First-principles data

| formula | space group | case | method | remark | result |
|---|---|---|---|---|---|
| θ-CuAl2 asymmetric 31° (-5 -3 4)/(-3 2 1) GB with interstitial O | - | site ranked 63 of 88 by stability with a machine-learned interatomic potential (1 = most stable), 0.91 solute atoms/nm² | r²SCAN + Landauer transport | this method missed its lab check on pure metals' clean boundaries | specific resistance added to the clean boundary's 0.115 fΩ m²; specific resistance 1.11 fΩ m²; mean electron reflection probability (incident from the (-5 -3 4) grain) 52.1 %; mean electron reflection probability (incident from the (-3 2 1) grain) 50.6 %; Landauer conductance per area 0.4608 ×10¹⁵ S/m² |
| gas-phase dissociative ionization e⁻ + Hf(NH2)(NMe2)2 → Hf(NH2)(NMe2) + NMe2⁺ + 2 e⁻ | - | - | B2GP-PLYP-D3(BJ)//ωB97X-D3(BJ) | not checked against measurements; a ground state's spin is unsure; the ion is taken intact, though it has a lower isomer | thermochemical threshold energy at 0 K 12.63 eV |
| otherwise H-covered Si(001)-2×1, with its top two layers of Ge | - | reaction Cl* + H* → HCl(g) (recombinative desorption; both atoms leave one Ge atom) with both atoms from the first of two neighbouring top atoms that aren't dimerised (GeH-Cl and GeH-H), 2.36 nm² simulation cell | RPBE//r²SCAN+rVV10 | not checked against measurements | reaction energy (to the separated products) 0.73 eV; reaction energy (to the adsorbed products, before desorption) 0.69 eV; desorption energy of the gaseous product 0.04 eV |
| InGaZnO4 quenched into the amorphous state at 270 K ps⁻¹ | - | O atom (neighbours Ga at 1.84 Å (which has 4 O), Ga at 1.95 Å (5 O), In at 2.13 Å (5 O)), no defects, quench #3 | r²SCAN ΔSCF | not checked against measurements; a learned potential made the glass | core-level O 1s binding-energy shift (relative to its element's mean in the defect-free film) 0.27 eV |
| first transition state in the aqueous cleavage of the Si-N bond of SiH2(NH2)-NHSiH3 (a cluster model of hydrogen-rich nitride or polysilazane) by HF2⁻ | - | 3 further explicit waters, etchant at 1 mol/L, associative path; at this point: Si-F forms | ωB97M-V/SMD//B3LYP-D4 | - | Si-N Wiberg bond order (bond to the leaving group) 0.88; intrinsic atomic orbital charge on the central Si 1.25 e; intrinsic atomic orbital charge on the leaving N -1.17 e; Si-F Wiberg bond order (forming bond) 0.11 |
| Ti-doped polar orthorhombic ZrO2 (Pca2₁) with Ti on 6.25% of cation sites | - | (001)-oriented film at +2% epitaxial strain, biaxial, one Zr30Ti2O64 special quasirandom structure, uniform switching in which polar layers become spacers and vice versa | PBEsol | not checked against measurements | energy of the reversed state relative to the start, with the dopants left in place 0.0 meV per formula unit; spontaneous polarization (half the charge switched along c) 42.8 μC/cm² |
| single molybdenum adatom on Ta(110) whose surface layer is a quarter Co | - | - | transition-state theory on RPBE with PBEsol's prefactor | not checked against measurements; the adatom is metastable, as it's lower once it enters or rearranges the surface; the slab's magnetism may be an artefact; the added element's arrangement is assumed | rate per path of hopping in the easiest direction (25 °C) 7.2e-16 s⁻¹; rate per path of hopping in the easiest direction (100 °C) 2.8e-10 s⁻¹; rate per path of hopping in the easiest direction (250 °C) 0.00064 s⁻¹; rate per path of hopping in the easiest direction (400 °C) 2.2 s⁻¹ |
| zinc-blende gallium(III) phosphide | F-43m | Cu at an interstitial site, 1E20 defects/cc, defect charge +1, free-carrier scattering off | HSE06 (partly with r²SCAN force constants) + T-matrix and Boltzmann transport | the same calculation in r2SCAN missed its lab check on dopants that give free carriers; the defect's scattering is probably a little low; may not be converged in the phonon mesh | reduction of the lattice thermal conductivity at 300 K 66 %; added thermal resistivity at 300 K 17 m K/kW |
| Cu (copper) | Fm-3m | freestanding 0.62-nm-thick (111)-oriented thin film, 3 atomic layers thick, top surface covered by an ordered hydrogen overlayer at 9 atoms nm⁻², T = 300 K, current ∥ [1-21] | PBEsol on rescaled r²SCAN geometries | not checked against measurements | ballistic conductance per width (Fermi level shifted by -0.2 eV) 7.78 G₀/nm; ballistic conductance per width (Fermi level shifted by -0.1 eV) 7.10 G₀/nm; ballistic conductance per width (Fermi level shifted by +0.1 eV) 6.32 G₀/nm; ballistic conductance per width (Fermi level shifted by +0.2 eV) 6.85 G₀/nm |
| amorphous SiO2 surface at a coverage of 4.1 OH per nm² | - | C atom (in C2H5Al; bonded to 2 H, C and Al) of the adsorbed product of the step O-H* + O-AlEt2* → (O)2AlEt* + C2H6 (earlier: AlEt3 monomer binds at O-H and loses Et as C2H6), adsorption density 0.69 nm⁻² | r²SCAN+rVV10 | one small patch, and a learned potential made the glass; the surface is metastable, as it has a lower form; the product may have lower forms | bond length C-H 1.10 Å; bond length C-C 1.54 Å; bond length C-Al 1.93 Å; height above the adsorbate-free surface's top heavy atom 2.1 Å |
| a regular Zr-O bond near the interface of amorphous ZrO2 on amorphous SiO2 | - | 2.1 Å into the amorphous ZrO2 from interface 1, total charge 0, reaction: Zr-O + H2O → Zr-OH + H-O | HSE06 | one path at one site in one model; the bonds that change differ from those named; an end point may not be fully relaxed; may include a change elsewhere in the stack; more than one step, with one saddle converged; the path dips below its end; not checked against measurements | reverse barrier 0.52 eV |
| VC (vanadium monocarbide) | Fm-3m | H interstitial migration, excl. tunneling effects | RPBE + harmonic transition-state theory on rescaled r²SCAN geometries and vibrations | not checked against measurements; run without spin, though r2SCAN would give the crystal moments; most of the impurity would be trapped at vacancies, so a measured diffusivity would be lower | log10 of the diffusivity in m²/s (100 °C) -10.0; log10 of the diffusivity in m²/s (400 °C) -8.4; log10 of the diffusivity in m²/s (800 °C) -7.6; activation energy of diffusion (Arrhenius slope at 400 °C) 0.27 eV; log10 of the diffusion prefactor D0 in m²/s (400 °C) -6.4 |